Calculated properties

tetragonal CuKMnS₂ (I4̄m2, #119), (100) surface plane, d_slab = 3.9 Å; GGA-PBEsol; electron affinity: 3.0 eV
trigonal Hg₂SSe (P3m1, #156), (112̄0) surface plane, d_slab = 6.4 Å; HSE06; electron affinity: 4.2 eV
rhombohedral CdMg₄Se₅ (R3m, #160), (112̄0) surface plane, d_slab = 8.5 Å; AM05; electron affinity: 3.5 eV
GaSb, (11-20) film, about 8 Å thick; LDA; electron affinity: 4.1 eV